According to r²SCAN, baddeleyite-type HfO2 (+1.2% biaxial strain in the (001) plane) has a longest Hf bond length in the first coordination shell of 2.246 Å and an ε_⊥ (normal to the (001) plane) of -1.073 %.